Simulation summary

compound	system	theory	remark	activation energy of the defect's diffusivity (charge +1, 100 to 400 °C) [eV]	log10 of the diffusivity's Arrhenius prefactor in cm²/s (charge +1, 100 to 400 °C)
amorphous indium aluminum zinc oxide (In:Al:Zn = 3:1:2 in atomic ratio) with interstitial hydrogen	independent structural model 6 with 154 atoms	r²SCAN + transition-state theory	a learned potential made the glass; the activation energy is too high, to judge by measurements on In-Ga-Zn oxides	1.08	-1.4